DFT results

compound	space group	theory	remark	mixing energy relative to Al2B4SbAs5 and In2B4SbAs5 in the Cm structure [meV atom⁻¹]
AlInB4SbAs5	Cm	PET-OMAD-S (machine-learned potential)	doubtful: the cell and its end members may not have kept one structure	17.90